{"compound": "rearranged form of amorphous SiO2 with F", "system": "one impact of a neutral 15 eV Ar atom, incident along the normal, aimed at a point 0.1 Å from the highest Si atom, on a line that passes 0.89 Å from F 0.8 Å above the top and 0.10 Å from Si 0.4 Å below the top, slab at 0 K", "method": "r²SCAN molecular dynamics", "remark": "not checked against measurements; the total energy wasn't well conserved; one trajectory, not a mean; a learned potential made the glass", "Ar kinetic energy after reflection [eV]": 1.71, "E_f/E_i of the scattered Ar [%]": 11.4}